Calculated properties

* gas-phase reaction CrBr → Cr + Br: CCSD(T)//PBE0-D3(BJ) (remark: the program warned about an electronic state) reaction enthalpy for bond cleavage at 298 K 324.5 kJ/mol